DFT results

Sc₂O₃ (scandium oxide) (R3̄c), As atom occupying an O lattice site (As_O) by r²SCAN, against HSE06's band edges → peak of the defect's emission 2.46 eV, defect's classical barrier to capture 1.54 eV
Li₃PaS₄ (lithium protactinium sulfide) (P2/c), Th atom occupying a Pa lattice site (Th_Pa) by r²SCAN, against HSE06's band edges → peak of the defect's emission 1.52 eV, defect's classical barrier to capture 0.78 eV